Calculated properties

Pnma SrZrO3(001) on Fd-3m ZnRh2O4(110), fit 2
functional: r2SCAN+rVV10 with HSE06 band edges
ΔE_v (film relative to the substrate): -1.57 eV
ΔE_c (film relative to the substrate): 0.795 eV